Simulation summary

rev-vdW-DF2 gives CF₃CHO/Rh(111) a shortest bond from adsorbate O to surface Rh of 2.15 Å, a shortest bond from adsorbate C to surface Rh of 2.07 Å, a O-C bond length within the adsorbate of 1.39 Å, a C-H bond length within the adsorbate of 1.11 Å, a C-C bond length within the adsorbate of 1.52 Å and a longest C-F bond length within the adsorbate of 1.37 Å.